Simulation summary

crystal & symmetry & system & method & lowest optical phonon at the zone centre (negative if imaginary) [cm⁻¹] \\
\hline
trigonal ordered InP$_{0.5}$As$_{0.5}$ & #156 & +1% biaxial strain in the (0001) plane & PET-OMat-S+D3(BJ) (machine-learned potential) & 29.35 \\